DFT results

## hexagonal Zr10Ga3Sb3 (P-62m), neutral V(Zr) defect (8-fold site), 32 atoms/cell
DFT-PBEsol results
DOS within ~0.4 eV of EF: 0.684 states/eV per atom

## CoAu5, (101) film, about 11 Å thick ({331} on the underlying cubic axes), with Zn for the outermost Au
HSE12 results
DOS within ~0.2 eV of EF: 0.248 states/eV per atom
spin polarisation near the Fermi level: -14.72 %
largest atomic spin magnetic moment: 2.481 μ_B